Calculations on an isolated Co⁰–Se⁰ atom pair (lowest electronic state found, relative to the separated-atom limit) with scalar-relativistic Hartree-Fock (remark: not checked against measurements) yield an interatomic potential energy U(r) at r = 0.6 Å of 821.3 eV, an interatomic potential energy U(r) at r = 0.7 Å of 480.3 eV, an interatomic potential energy U(r) at r = 0.8 Å of 286.5 eV, an interatomic potential energy U(r) at r = 0.9 Å of 173.0 eV, an interatomic potential energy U(r) at r = 1 Å of 106.0 eV and an interatomic potential energy U(r) at r = 1.1 Å of 66.33 eV.